First-principles data

With GGA-PBEsol, we obtain for a two-dimensional structure of B<sub>2</sub>CSe a lattice parameter a of 2.944 angstrom, an average nearest-neighbour interatomic distance of 1.739 angstrom, a height difference Δz between the highest and lowest atoms of 2.826 angstrom and an average distance d<sub>avg</sub> from Se to the 3 nearest atoms of 2.003 angstrom.

Calculations on InP (space group No. 119) (with +2% equibiaxial strain applied parallel to (001)) with GGA-PBEsol yield a lattice parameter a of 4.233 angstrom and a unit cell dimension c of 5.762 angstrom.

With GGA-PBE, we obtain for Y<sub>2</sub>La<sub>4</sub>O<sub>9</sub> (space group No. 12) a lattice parameter a of 13.91 angstrom, a unit-cell parameter b of 3.867 angstrom, a unit cell dimension c of 9.045 angstrom, a mass per unit volume of 6.155 g/cm^3, an average nearest-neighbour interatomic distance of 2.329 angstrom and a β angle of the conventional unit cell of 103.4 deg.

Calculations on Au substituting for Cd in wurtzite CdS (space group P63mc) (under -0.8% of biaxial strain in the (0001) plane, 1 in 18) with GGA-PBE yield a lattice parameter a of 4.167 angstrom, a unit cell dimension c of 6.870 angstrom and an atomic volume change ΔΩ/Ω<sub>0</sub> of -0.199 %.

When AuBe (P213) is measured, a = 4.67 Å (β, FeSi type (B20)). Calculations on AuBe (space group P213) with GGA-PBEsol yield a lattice parameter a of 4.660 angstrom.

With PBE+D3(BJ), we obtain for As substituting for S (site 1 of 5) in Nb2W2S5Se3 (space group P3m1) (1 in 15) a lattice parameter a of 3.268 angstrom, a unit cell dimension c of 24.59 angstrom, an average distance from the impurity site to the 3 nearest atoms of 2.583 angstrom and an atomic volume change ΔΩ/Ω<sub>0</sub> of 0.078 %.

With r²SCAN, we obtain for AlIn<sub>5</sub>N<sub>2</sub>Sb<sub>4</sub> (space group No. 6) a lattice parameter a of 7.382 angstrom, a unit-cell parameter b of 4.163 angstrom, a unit cell dimension c of 10.27 angstrom and a β angle of the conventional unit cell of 90.70 deg.

Calculations on Al substituting for Si (site 3 of 3) in Ge3Si3N8 (space group Pm) (1 in 6) with GGA-PBEsol yield a lattice parameter a of 7.933 angstrom, a unit-cell parameter b of 3.020 angstrom, a unit cell dimension c of 7.912 angstrom, an average distance from the impurity site to the 4 nearest atoms of 1.863 angstrom and an atomic volume change ΔΩ/Ω<sub>0</sub> of 1.682 %.

Calculations on iron substituting for platinum (Fe<sub>Pt</sub>) in Pt<sub>2</sub>Si<sub>3</sub> (space group No. 194) (sublattice concentration 1/12) with GGA-PBE yield a lattice parameter a of 3.905 angstrom, a unit cell dimension c of 12.08 angstrom, an average distance from the impurity site to the 8 nearest atoms of 2.373 angstrom and an atomic volume change ΔΩ/Ω<sub>0</sub> of -1.961 %.

With GGA-PBE, we obtain for Zn<sub>2</sub>Mg<sub>5</sub>O<sub>7</sub> (space group No. 139) a lattice parameter a of 3.025 angstrom and a unit cell dimension c of 29.89 angstrom.

Calculations on a sheet of Al2Ga2Te2SeS with GGA-PBEsol yield a lattice parameter a of 3.871 angstrom, a unit-cell parameter b of 6.658 angstrom, an average nearest-neighbour interatomic distance of 2.457 angstrom, a height difference Δz between the highest and lowest atoms of 5.166 angstrom, an average distance d<sub>avg</sub> from Ga to the 4 nearest atoms of 2.546 angstrom and an average distance d<sub>avg</sub> from Al to the 4 nearest atoms of 2.509 angstrom.

Experiment gives SiO2 (P41212) a = 4.97, c = 6.93 Å (low cristobalite) and a density of 2.26 g/cm³ (cristobalite, X-ray density, phase in fly ash sintered at 1200 C, X-ray diffraction). With GGA-PBE, we obtain for alpha-cristobalite SiO<sub>2</sub> a lattice parameter a of 5.084 angstrom, a unit cell dimension c of 7.098 angstrom, a mass per unit volume of 2.176 g/cm^3, an average nearest-neighbour interatomic distance of 1.626 angstrom and a shortest interatomic distance of 1.626 angstrom.

Calculations on In substituting for Sn in Hf2CSn MAX phase (space group P63/mmc) (1 in 8) with r²SCAN yield a lattice parameter a of 3.329 angstrom, a unit cell dimension c of 14.41 angstrom, an average distance from the impurity site to the 12 nearest atoms of 3.201 angstrom and an atomic volume change ΔΩ/Ω<sub>0</sub> of 0.126 %.

With rVV10, we obtain for CrMo<sub>3</sub>S<sub>4</sub>Se<sub>4</sub> (space group No. 156) a lattice parameter a of 3.260 angstrom and a unit cell dimension c of 25.38 angstrom.

Calculations on oxygen substituting for nitrogen (O<sub>N</sub>) (site 2 of 4) in Zr<sub>8</sub>CN<sub>7</sub> (space group No. 2) (sublattice concentration 1/14) with GGA-PBE yield a lattice parameter a of 3.265 angstrom, a unit-cell parameter b of 5.650 angstrom, a unit cell dimension c of 10.80 angstrom, an average distance from the impurity site to the 6 nearest atoms of 2.373 angstrom and an atomic volume change ΔΩ/Ω<sub>0</sub> of 0.098 %.

Calculations on I substituting for S (next to 3 Sn) in ZrSn3S8 (space group R-3m) (1 in 32) with GGA-PBE yield a lattice parameter a of 7.540 angstrom, a unit cell dimension c of 18.26 angstrom, an average distance from the impurity site to the 3 nearest atoms of 3.052 angstrom and an atomic volume change ΔΩ/Ω<sub>0</sub> of 1.937 %.

Calculations on iron substituting for silicon (Fe<sub>Si</sub>) (6-fold site) in γ-Si<sub>3</sub>N<sub>4</sub> (space group No. 227) (16.7% Fe doping) with GGA-PBEsol yield a lattice parameter a of 7.799 angstrom, an average distance from the impurity site to the 6 nearest atoms of 1.931 angstrom and an atomic volume change ΔΩ/Ω<sub>0</sub> of 1.266 %.

With GGA-PBEsol, we obtain for Ni<sub>4</sub>ZrAs<sub>2</sub> (space group No. 136) a lattice parameter a of 6.991 angstrom, a unit cell dimension c of 3.711 angstrom, a mass per unit volume of 8.714 g/cm^3, an average nearest-neighbour interatomic distance of 2.394 angstrom and a shortest interatomic distance of 2.326 angstrom.

With GGA-PBE, we obtain for ZnHgCd<sub>2</sub>Te<sub>4</sub> (space group No. 82) a lattice parameter a of 6.524 angstrom and a unit cell dimension c of 13.00 angstrom.

Calculations on Hf incorporated on the Ti sublattice (HfTi) (next to 6 Si, 2 Ti and 4 W) in Ti2WMoSi4 (space group Pmm2, no. 25) (sublattice concentration 1/8) with GGA-PBEsol yield a lattice parameter a of 3.053 angstrom, a unit-cell parameter b of 8.040 angstrom, a unit cell dimension c of 4.729 angstrom, an average distance from the impurity site to the 12 nearest atoms of 2.806 angstrom and an atomic volume change ΔΩ/Ω<sub>0</sub> of 1.319 %.

Calculations on Ga<sub>2</sub>InAs<sub>3</sub> (space group No. 4) with GGA-PBEsol yield a lattice parameter a of 4.093 angstrom, a unit-cell parameter b of 6.751 angstrom and a unit cell dimension c of 10.90 angstrom.

In the lab, Y2O3 (Ia-3) shows a = 10.6 Å (bixbyite, phase in directionally solidified NiO-Y2O3 eutectic, X-ray diffraction). Calculations on cubic Y<sub>2</sub>O<sub>3</sub> (space group No. 206) with GGA-PBE yield a lattice parameter a of 10.66 angstrom.

Calculations on Ti3MoN2 (space group Imm2) with r²SCAN yield a lattice parameter a of 4.167 angstrom, a unit-cell parameter b of 4.178 angstrom, a unit cell dimension c of 8.595 angstrom, a mass per unit volume of 5.938 g/cm^3, an average nearest-neighbour interatomic distance of 2.026 angstrom and a shortest interatomic distance of 1.982 angstrom.

With r²SCAN, we obtain for Sb substituting for Si (next to 7 Co, 5 Ge and 1 Si) in Co2GeSi (space group P21) (12.5% Sb) a lattice parameter a of 4.516 angstrom, a unit-cell parameter b of 4.521 angstrom, a unit cell dimension c of 9.074 angstrom, an average distance from the impurity site to the 13 nearest atoms of 2.681 angstrom and an atomic volume change ΔΩ/Ω<sub>0</sub> of 2.905 %.